Simulation summary

baddeleyite-type HfO₂, (Mg_Hf–Ta_Hf) defect complex, charge -2, spin 1/2, about C1 symmetry, nucleus: Ta with 7 O at 1.98 to 2.25 Å, part of the defect and with the most spin by DD-PBE0 on HSE06 geometries (remark: transition-metal guests' couplings missed their lab check; much of the isotropic part may be the PAW potential's error; the PAW potential made test molecules' isotropic parts too large; the orbital term is left out, and may be large; the isotropic part lacks core polarization) -> ¹⁸¹Ta isotropic hyperfine constant a -525 MHz
ordered Hf₀.₅Zr₀.₅O₂ (Pc), (Ta_Hf–Y_Zr) defect complex, polar orthorhombic phase, Hf and Zr in alternate (001) planes, charge -1, spin 1/2, about C1 symmetry, nucleus: Ta with 7 O at 1.95 to 2.29 Å, part of the defect and with the most spin by PBEsol on HSE06 geometries (remark: transition-metal guests' couplings missed their lab check; much of the isotropic part may be the PAW potential's error; the PAW potential made test molecules' isotropic parts too large; the orbital term is left out, and may be large; the isotropic part lacks core polarization) -> ¹⁸¹Ta isotropic hyperfine constant a -235 MHz
GaN, Ta_Ga, charge +1, spin 1/2, about Cs symmetry, nucleus: Ta with 4 N at 1.98 to 2.05 Å, part of the defect and with the most spin by PBEsol on HSE06 geometries (remark: transition-metal guests' couplings missed their lab check; much of the isotropic part may be the PAW potential's error; the PAW potential made test molecules' isotropic parts too large; the orbital term is left out, and may be large; the isotropic part lacks core polarization) -> ¹⁸¹Ta isotropic hyperfine constant a -125 MHz
sapphire (Al₂O₃), Ta_Al, charge +1, spin 1/2, about C1 symmetry, nucleus: Ta with 6 O at 1.91 to 2.09 Å, part of the defect and with the most spin by DFT-HSE06 (remark: transition-metal guests' couplings missed their lab check; much of the isotropic part may be the PAW potential's error; the PAW potential made test molecules' isotropic parts too large; the orbital term is left out, and may be large; the isotropic part lacks core polarization; in a test radical the isotropic part was over 25% off the all-electron value) -> ¹⁸¹Ta isotropic hyperfine constant a -486 MHz
baddeleyite (O₂Zr), (Sc_Zr–Ta_Zr) defect complex, charge -1, spin 1/2, about C1 symmetry, nucleus: Ta with 7 O at 2.02 to 2.24 Å, part of the defect and with the most spin by DFT-HSE06 (remark: transition-metal guests' couplings missed their lab check; much of the isotropic part may be the PAW potential's error; the PAW potential made test molecules' isotropic parts too large; the orbital term is left out, and may be large; the isotropic part lacks core polarization; in a test radical the isotropic part was over 25% off the all-electron value) -> ¹⁸¹Ta isotropic hyperfine constant a -437 MHz
AsGa, Taᵢ, charge +1, spin 1, about C3v symmetry, nucleus: Ta with 4 Ga at 2.52 to 2.70 Å and 6 As at 2.83 to 2.89 Å, part of the defect and with the most spin by PBEsol on HSE06 geometries (remark: transition-metal guests' couplings missed their lab check; much of the isotropic part may be the PAW potential's error; the PAW potential made test molecules' isotropic parts too large; the orbital term is left out, and may be large; the isotropic part lacks core polarization) -> ¹⁸¹Ta isotropic hyperfine constant a -90.5 MHz